DFT results

| formula | symmetry | case | method | remark | result | measured |
|---|---|---|---|---|---|---|
| CdTeMoO₆ | P4̄2₁m | isolated sheet, 1 monolayer | SCAN | - | EA 4.80 eV | - |
| ordered Hf₀.₅Zr₀.₅GeO₄ | I4̄ | - | PBEsol | - | theoretical max. energy gap near E_F 4.037 eV; theoretical energy separation between the highest filled and lowest empty states 4.037 eV | - |
| Ba₃ZrNb₂O₉ | P3̄m1 | Bi dopant on a Nb site (BiNb), 25% Bi doping | PBEsol | - | electronic DOS in a window of about ±0.4 eV centered on the Fermi energy 0.143 states/eV per atom | - |
| C54 titanium digermanide | Fddd | - | LDA | - | theoretical E_gap 0.00 eV | band gap 0 eV (metallic, no gap) |
| MnFeO2 | I41/amd | (001) surface, 8.9 Å film | PET-OMat-S (machine-learned potential) | - | surface energy per unit area 0.69 J m-2 | - |
| ordered HfSe₁.₂Te₀.₈ | P3m1 | In dopant on a Hf site (InHf) (site 5 of 5), 20% In doping | PBE+D3(BJ) | - | a-axis length 3.775 Å; c-axis lattice parameter 32.05 Å; mean distance between the dopant and its 6 nearest neighbours 2.928 Å; change in average atomic volume 1.710 % | - |
| AgCu2Al | Cmmm | - | PBE | - | a-axis length 5.581 Å; b-axis length 7.026 Å; c-axis lattice parameter 2.896 Å | - |
| calcite-type indium(III) borate | R3̄c | N dopant on an O site (NO), 4.17% N doping | r²SCAN | - | a-axis length 4.862 Å; c-axis lattice parameter 15.54 Å; average nearest-neighbor distance at the doped site 1.453 Å; change in average atomic volume 0.572 % | - |
| ordered Ga₀.₄Al₀.₆Sb | C2 | - | PBE | - | theoretical smallest direct gap 0.970 eV | - |
| CuIrAl | Pmmm | neutral interstitial C atom (Cᵢ), supercell of 24 atoms | PBE | - | electronic DOS in a window of about ±0.4 eV centered on the Fermi energy 0.316 states/eV per atom | - |
| cubic tripotassium antimonide(1 1 0) surface | - | 5.9 Å thick film | HSE06@PBE | - | E_vac − E_VBM 2.46 eV | K3Sb (phase not stated): ionisation energy 2.6 eV (film, effective photoemission threshold of photocathode) |
| HfWO5 | Pm | - | r²SCAN | - | volume per atom 13.6 Å^3/atom | - |
| ordered Ga₁.₅Al₀.₅O₃ | Cm | neutral vacancy on the O sublattice (VO) (site 6 of 6), relative to the pure elements, supercell of 30 atoms | SevenNet-0 (machine-learned potential) | - | defect formation enthalpy ΔH_f 5.17 eV | - |
| NbMoN₂ | P6̄m2 | - | PBE | doubtful: it includes the strain energy of another functional's geometry | formation energy from the elements -0.61 eV per atom | - |
| Cs₂ZnS₂O₆ | R3̄m | - | PBE | doubtful: it relaxed to a cell whose proportions differ from the given one's by over 8% | volume per atom 18.8 Å^3/atom | - |
| wurtzite boron monophosphide(112̄0) surface | P6₃mc | 14.4 Å thick film | LAK | - | E_vac − E_VBM 5.49 eV | - |